Simulation summary

formula & case & theory & remark & shortest bond length Ti-Si [Å] & longest bond length Ti-Si [Å] & bond length Ti-N (to the adsorbate) [Å] \\
\hline
pristine (001) facet of C54-type TiSi2 & surface Ti atom (bonded to 7 Si, and to N of the adsorbate; 0.2 Å above the adsorbate-free surface's top heavy atom; one of 2 alike) beside intact adsorbed Ta(NtBu)(NEt2)3, coverage 0.64 × 10¹⁴ cm⁻² & r2SCAN+rVV10 & the thin slab distorts; the surface is metastable, as it has a lower form; partly dissociated, with a bond stretched by over 18%; at best metastable, as a reacted form is lower; a bond of the surface opens & 2.56 & 2.80 & 2.09 \\